First-principles data

r2SCAN run on Pd-Pt-Cu compound Pd3Pt3Cu2 (#47) finished: ε″ (interband, 0.5 eV) = 92, ε″ (interband, 0.75 eV) = 69, ε″ (interband, 1 eV) = 39, ε″ (interband, 1.25 eV) = 34, ε″ (interband, 1.5 eV) = 28, ε″ (interband, 2 eV) = 19